{"formula": "alpha-tantalum hemicarbide", "case": "-4.5% isotropic strain within the (10-10) plane", "xc": "r²SCAN", "density of states N(E) averaged over approximately E_F ± 0.2 eV [states/eV per atom]": 0.194, "elastic strain energy [meV/atom]": 104.6, "average in-plane normal stress (+ tensile, − compressive) [GPa]": -28.55}
{"formula": "trigonal La2SbBr2", "sg": "P-3m1", "xc": "SG4", "remark": "doubtful: it includes the strain energy of another functional's geometry", "ΔH_f [eV atom⁻¹]": -1.66}
{"formula": "triclinic C2H4FNS", "sg": "P-1", "case": "P = 3 GPa", "xc": "LDA", "remark": "doubtful: this method may have relaxed the cell to another structure than the given one", "cell volume per atom [A^3/atom]": 8.5}
{"formula": "orthorhombic CoPt2W", "sg": "Cmcm", "case": "P = 6 GPa", "xc": "HSE06", "density of states N(E) averaged over approximately E_F ± 0.2 eV [states/eV per atom]": 0.406, "electron spin polarization in an energy window around E_F [%]": -7.05, "maximum local spin moment [μ_B]": 2.267}